Computed values

Compound; Symmetry; Case; Theory; Result
Rb2AlF5; P4/mmm; -; r2SCAN; volume 18.0 A^3/atom
Rb2LiAlH6; P-3m1; -; r2SCAN; volume 14.5 A^3/atom
Fe2MnAl; I4/mmm; -; r2SCAN; "calculated density 6.35 g/cm3; ΔE vs. competing phases 79 meV/atom; cohesive energy E_c 4.14 eV/atom"
SrZn2As2; P-3m1; start: HSE06; G0W0 from HSE06; "min. E_g^dir (G0W0, HSE06 start) 1.56 eV; minimum direct gap minus fundamental gap (G0W0 on HSE06) 0.00 eV"
YFe4As2; Pnnm; -; r2SCAN; "largest site-resolved magnetic moment 2.80 μ_B; volume magnetization μ_0M 1.15 T; absolute value of the spin polarization at E_F 51 %; ferromagnetic stabilization energy relative to the lowest competing magnetic order 59 meV per magnetic atom"
LuPdPb; F-43m; -; r2SCAN; magnetization M 0.00 μB per atom
LaMoN3; Pna2_1; -; r2SCAN; "calculated density 7.01 g/cm3; cohesive energy E_c 5.88 eV/atom"
Pa2O; I4_1/amd; -; r2SCAN; volume 18.4 A^3/atom
Na2LiYBi2; P-4m2; -; r²SCAN+rVV10; "calculated density 4.92 g/cm3; ΔE vs. competing phases 75 meV/atom; cohesive energy E_c 2.89 eV/atom"
LuIr3Be2; P6/mmm; -; r2SCAN; bulk modulus 192 GPa
(H3O)UO2(PO4); P2_1; -; r²SCAN+rVV10; calculated E_g (direct) 2.82 eV
MoAl5; P6322; -; PBE; "shear modulus 95.1 GPa; E 226 GPa"
LaPd3O4; Pm-3n; -; PBE; "calculated density 8.20 g/cm3; ΔE vs. competing phases 36 meV/atom; cohesive energy E_c 4.84 eV/atom; total density of states (TDOS) at E_F 0.42 per eV per atom"
KTl3F6; R3; -; HSE06; magnetization M 0.00 μB per atom
RbTl3S4; P4/mcc; -; r²SCAN+rVV10; volume 26.6 A^3/atom
Tl3HgNbO5; Cm; -; r²SCAN+rVV10; volume 17.3 A^3/atom